Computed values

Task: estimate the PET-MAD-S 1.6 (machine-learned potential) result for Sn3Ge3N8 (space group R3) (+1.6% biaxial strain in the (0001) plane).
Answer: E(ε) − E(0) 6.052 meV per atom and mean biaxial stress (tension positive) 4.607 GPa

Task: estimate the PBEsol result for tetragonal CsKBrI (space group P4mm) (-1% biaxial strain in the (100) plane).
Answer: E(ε) − E(0) 0.437 meV per atom and mean biaxial stress (tension positive) -0.140 GPa

Task: estimate the PBEsol result for orthorhombic Au4In7Sb (space group Amm2) (-3% uniaxial strain along [010]).
Answer: E(ε) − E(0) 4.673 meV per atom and uniaxial stress (tension positive) -1.932 GPa

Task: estimate the rigid-ion Morse (force field) result for cubic Ba2SnTiO6 (space group Fm-3m) (+2% biaxial strain in the (001) plane).
Answer: E(ε) − E(0) 7.577 meV per atom and mean biaxial stress (tension positive) 4.382 GPa

Task: estimate the PBEsol result for monoclinic NaLi2Sc3N3Cl3 (space group Cm) (+1.2% biaxial strain in the (010) plane).
Answer: E(ε) − E(0) 1.715 meV per atom and mean biaxial stress (tension positive) 1.526 GPa

Q: What does PET-MAD-S 1.6 (machine-learned potential) give for tetragonal KMgSb (space group P4/nmm) (-1.5% biaxial strain in the (001) plane)?
A: The E(ε) − E(0) is 2.322 meV per atom and the mean biaxial stress (tension positive) is -0.797 GPa.

Q: What does GFN1-xTB (tight binding) give for Ga6PAs5 (space group P3m1) (+2.4% biaxial strain in the (10-10) plane, other dimensions held)?
A: The E(ε) − E(0) is 11.33 meV per atom and the mean biaxial stress (tension positive) is 3.009 GPa.

Task: estimate the RPBE result for zinc-blende ZnSe (space group F-43m) (+1% uniaxial strain along [111]).
Answer: E(ε) − E(0) 0.604 meV per atom and uniaxial stress (tension positive) 0.822 GPa

Q: What does MACE-MPA-0+D3(BJ) (machine-learned potential) give for monoclinic In2Ga3AlN6 (space group Cm) (-1.2% biaxial strain in the (100) plane)?
A: The E(ε) − E(0) is 3.039 meV per atom and the mean biaxial stress (tension positive) is -3.303 GPa.

Task: estimate the SevenNet-0 (machine-learned potential) result for PdNiGe2 (space group Pmn21) (+3.6% biaxial strain in the (001) plane).
Answer: E(ε) − E(0) 10.55 meV per atom and mean biaxial stress (tension positive) 3.136 GPa

Q: What does CHGNet 0.3.0 (machine-learned potential) give for Ti5VO10 (space group Amm2) (+3% biaxial strain in the (001) plane)?
A: The E(ε) − E(0) is 9.843 meV per atom and the mean biaxial stress (tension positive) is 4.814 GPa.

Task: estimate the PET-OMAD-S (machine-learned potential) result for perovskite BaZrS3 (space group Pnma) (+3% biaxial strain in the (100) plane).
Answer: E(ε) − E(0) 10.40 meV per atom and mean biaxial stress (tension positive) 2.312 GPa

Q: What does MACE-MPA-0 (machine-learned potential) give for klockmannite CuSe (space group P63/mmc) (+0.75% biaxial strain in the (0001) plane)?
A: The E(ε) − E(0) is 1.126 meV per atom and the mean biaxial stress (tension positive) is 1.155 GPa.

Task: estimate the PET-OMat-S (machine-learned potential) result for tetragonal LaNiSi (space group I4_1md) (-3% biaxial strain in the (001) plane).
Answer: E(ε) − E(0) 10.14 meV per atom and mean biaxial stress (tension positive) -2.527 GPa

Q: What does PET-OMat-S+D3(BJ) (machine-learned potential) give for rhombohedral Cd2PI (space group R3m) (-1% biaxial strain in the (0001) plane)?
A: The E(ε) − E(0) is 1.868 meV per atom and the mean biaxial stress (tension positive) is -0.982 GPa.

Q: What does PET-OMAD-S (machine-learned potential) give for trigonal Cd3S2Se (space group P3m1) (-3% biaxial strain in the (10-10) plane, other dimensions held)?
A: The E(ε) − E(0) is 19.47 meV per atom and the mean biaxial stress (tension positive) is -4.267 GPa.